First-principles data

| crystal | symmetry | theory | remark | result |
|---|---|---|---|---|
| rhombohedral ordered Mg0.5Cd0.5Ga2O4 | No. 160 | GFN1-xTB (tight binding) | - | C44 26.76 GPa; highest Γ-point phonon frequency of the simulation cell 560.1 cm-1; VRH Poisson's ratio 0.349; polycrystalline longitudinal elastic wave velocity vl 5.011 km s⁻¹; transverse elastic wave velocity in the polycrystal 2.413 km s⁻¹; Debye temperature from elastic constants 359.3 K |
| bct silicon | No. 139 | GFN1-xTB (tight binding) | - | C44 36.02 GPa |
| Hg4ZnSe5 | R3m | Stillinger-Weber (force field) | - | C44 16.51 GPa; VRH Poisson's ratio 0.338; polycrystalline longitudinal elastic wave velocity vl 3.227 km s⁻¹; transverse elastic wave velocity in the polycrystal 1.597 km s⁻¹; Debye temperature from elastic constants 178.0 K |
| tetragonal Mg2SnPBr3 | No. 123 | MACE-MPA-0 (machine-learned potential) | - | C44 14.52 GPa; VRH Poisson's ratio 0.270; polycrystalline longitudinal elastic wave velocity vl 3.911 km s⁻¹; transverse elastic wave velocity in the polycrystal 2.197 km s⁻¹; Debye temperature from elastic constants 245.2 K |
| trigonal ordered Hf0.5Zr0.5N | No. 156 | PET-OMAD-S (machine-learned potential) | - | C44 191.4 GPa; VRH Poisson's ratio 0.260 |
| rhombohedral strontium nitride fluoride (Sr2NF) | No. 166 | PET-MAD-S 1.6 (machine-learned potential) | - | C44 37.47 GPa; VRH Poisson's ratio 0.208; polycrystalline longitudinal elastic wave velocity vl 4.981 km s⁻¹; transverse elastic wave velocity in the polycrystal 3.022 km s⁻¹; Debye temperature from elastic constants 372.3 K |
| tetragonal Ta-Ru-Ni-Al compound TaRuNiAl | No. 99 | PET-OMat-S (machine-learned potential) | - | C44 74.92 GPa; VRH Poisson's ratio 0.360; polycrystalline longitudinal elastic wave velocity vl 5.026 km s⁻¹; transverse elastic wave velocity in the polycrystal 2.349 km s⁻¹; Debye temperature from elastic constants 324.9 K |
| ilmenite-type magnesium metastannate | - | rigid-ion Morse (force field) | - | C44 53.99 GPa |
| hexagonal Nb2BP | No. 194 | PET-MAD-S 1.6 (machine-learned potential) | - | C44 178.0 GPa; VRH Poisson's ratio 0.219; polycrystalline longitudinal elastic wave velocity vl 7.430 km s⁻¹; transverse elastic wave velocity in the polycrystal 4.455 km s⁻¹; Debye temperature from elastic constants 606.4 K |
| MgZnSi2O6 | R3 | MACE-MPA-0 (machine-learned potential) | - | C44 55.92 GPa; highest Γ-point phonon frequency of the simulation cell 749.5 cm-1; VRH Poisson's ratio 0.285; polycrystalline longitudinal elastic wave velocity vl 8.252 km s⁻¹; transverse elastic wave velocity in the polycrystal 4.524 km s⁻¹; Debye temperature from elastic constants 717.1 K |
| Al2NP | P3m1 | LDA | doubtful | C44 54.55 GPa; VRH Poisson's ratio 0.279; empirically estimated Vickers hardness 9.322 GPa; polycrystalline longitudinal elastic wave velocity vl 8.451 km s⁻¹; transverse elastic wave velocity in the polycrystal 4.682 km s⁻¹; Debye temperature from elastic constants 635.6 K |
| trigonal ordered In0.5Ga0.5Sb | No. 156 | PET-OMat-S (machine-learned potential) | - | C44 17.80 GPa; VRH Poisson's ratio 0.272; empirically estimated Vickers hardness 3.152 GPa; polycrystalline longitudinal elastic wave velocity vl 3.537 km s⁻¹; transverse elastic wave velocity in the polycrystal 1.980 km s⁻¹; Debye temperature from elastic constants 203.8 K |